With BEEF-vdW, we obtain for AlB2-type CrB2 (P6/mmm) (-1.5% biaxial strain in the (0001) plane) an orbital part of the moment on the most strongly magnetic element of -0.014 Bohr magnetons, a total energy per atom referenced to zero strain of 7.062 meV/atom and an average of the two in-plane principal stresses (tension taken as positive) of -9.963 GPa.
Calculations on GaSCl (R3m, No. 160) with HSE06+D3 yield a stiffness matrix element C33 of 21.14 GPa, a stiffness matrix element C44 of 3.85 GPa and a polycrystalline Poisson's ratio ν (Hill average) of 0.260.
With r2SCAN meta-GGA, we obtain for Cu$_7$Ag (P$\bar{6}$m2, No. 187) a unit cell dimension a of 5.194 Å, a lattice constant c of 4.205 Å, a volumetric mass density of 9.340 g/cc and an average nearest-neighbor distance ⟨d$_{NN}$⟩ of 2.547 Å.
Calculations on MnFe$_6$Ge$_6$ (P6/mmm, No. 191) (uniaxial strain ε = +2% along [11$\bar{2}$0]) with r2SCAN meta-GGA yield an electronic DOS in a window of about ±0.4 eV centered on the Fermi energy of 0.456 states/eV per atom, a spin polarization near E$_F$ of -21.04 %, a largest single-site spin moment (m$_{max}$) of 3.955 Bohr magnetons, a total energy per atom referenced to zero strain of 3.525 meV/atom and a longitudinal stress in uniaxial tension (+) or compression (−) of 4.145 GPa.
With SevenNet-0 (machine-learned potential), we obtain for HfZr$_3$SnO$_{10}$ (R3m, No. 160) a minimum optical phonon frequency ω$_{min}$ at the Γ point (imaginary modes negative) of 69.38 cm-1.
Calculations on Mg$_2$HgZnTe$_4$ (Pm, No. 6) with GLLB-SC yield an electron effective mass m* of 0.09 mₑ.
With WC, we obtain for PdCu$_2$Si (P4/mmm, No. 123) (remark: doubtful: it includes the strain energy of another functional's geometry) an energy relative to the I4/mmm phase of 17.80 meV/atom.
Calculations on InAlSb2 (R3m) (-2% biaxial strain in the (0001) plane) with mBJ (remark: doubtful) yield an electron effective mass m* of 0.19 mₑ.
Calculations on Ag$_3$Cu$_3$Al (R3m, No. 160) with r2SCAN meta-GGA yield an electronic DOS in a window of about ±0.2 eV centered on the Fermi energy of 0.258 states/eV per atom.
With PBEsol+DMFT, we obtain for Ag$_2$Mn$_2$TiSe$_6$ (P$\bar{3}$1m, No. 162) a maximum dynamically screened moment of a d shell in the paramagnetic state of 3.802 Bohr magnetons and a maximum equal-time d-shell moment of 3.944 Bohr magnetons.
Calculations on V3PtB4 (Pmmm) with PET-OMAD-S (machine-learned potential) yield a bulk modulus of 257 GPa.
With PET-MAD-S 1.6 (machine-learned potential), we obtain for RuCo$_2$Ni$_2$Si$_{10}$ (R3m, No. 160) (at a pressure of 3 GPa) a mean atomic volume of 12.9 Å^3/atom.
Calculations on Pd3Ni4 (Immm) with MVS yield a net spin moment of 0.60 μB per atom.
With PET-OMat-S (machine-learned potential), we obtain for Cs$_2$PdIClBr$_2$ (Pm, No. 6) a bulk modulus of 8 GPa.
Calculations on SrCaFeN$_2$ (C2/m, No. 12) (uniaxial strain ε = -1.5% along [100]) with HSE06 hybrid DFT yield a maximum first-shell bond length around nitrogen of 1.958 Å and a strain averaged over the two transverse directions of 0.232 %.
With r2SCAN meta-GGA, we obtain for URuB$_4$ (Cmmm, No. 65) (uniaxial ε_[001] = +3%, ε$_⊥$ = 0) an average nearest-neighbor distance ⟨d$_{NN}$⟩ of 1.987 Å, a distance from uranium to the closest atom in its first coordination shell of 2.659 Å and a maximum first-shell bond length around uranium of 3.129 Å.